Computed values

## ZrB2 (space group P6/mmm), Sb interstitial migration
RPBE on r2SCAN geometries results
remark: not checked against measurements; may not be converged with the cell's size
formation energy of the highest transition state for Sb migration, referenced to bulk Sb: 15.53 eV

## TaN (space group P-62m), Al interstitial migration
PBEsol on r2SCAN geometries results
remark: not checked against measurements; may not be converged with the cell's size; a lower path may be missing
formation energy of the highest transition state for Al migration, referenced to bulk Al: 9.74 eV

## HfB2 (space group P6/mmm), Ir interstitial migration
r²SCAN results
remark: not checked against measurements; may not be converged with the cell's size
formation energy of the highest transition state for Ir migration, referenced to bulk Ir: 12.64 eV